## alpha-Al2O3 (R-3c), Zr on Al's site, neutral, 1 unpaired electron
r²SCAN results
shortest Zr–O interatomic distance: 1.99 Å
bond-stretching force constant k between Zr and its nearest O neighbor: 16.0 eV/Å²
interatomic distance r_Zr–O (2nd nearest O): 2.07 Å
Zr–O stretching force constant for the 2nd nearest O atom: 14.1 eV/Å²
3rd shortest Zr–O interatomic distance: 2.08 Å
Zr–O stretching force constant for the 3rd nearest O atom: 12.8 eV/Å²